First-principles data

DFT (r2SCAN) run on KTlBr2 [R-3m] finished: Debye characteristic temperature from elastic data = 129.3 K